DFT results

Within transition-state theory on optB88-vdW//r²SCAN+rVV10 (no better than guessing on published processes), the initial uptake of HfI4 after the inhibitor butanal (100 Pa; a full layer wherever it stays) on pair of bare W(110) and, as its reference, amorphous SiO2 with 4.1 OH/nm² (precursor at 10 Pa) (remark: r2SCAN+rVV10 missed its lab check on sticking probabilities; first steps on ideal surfaces, not a film's selectivity; one patch of a glass that a learned potential made; the limits are for a further step that takes 1 s or no time; the reference surface relaxed to a lower form; the slab has a lower form; this approach missed its lab check on selectivity; uptake on W(110) is rough) is found to have a lower limit of log10 of the uptake rate on W(110) over that on SiO2 (150 °C) of -28.0, a lower limit of log10 of the uptake rate on W(110) over that on SiO2 (250 °C) of -24.6, a lower limit of log10 of the uptake rate on W(110) over that on SiO2 (350 °C) of -23.5, a upper limit of log10 of the uptake rate on W(110) over that on SiO2 (150 °C) of -4.0, a upper limit of log10 of the uptake rate on W(110) over that on SiO2 (250 °C) of -4.3 and a upper limit of log10 of the uptake rate on W(110) over that on SiO2 (350 °C) of -4.5.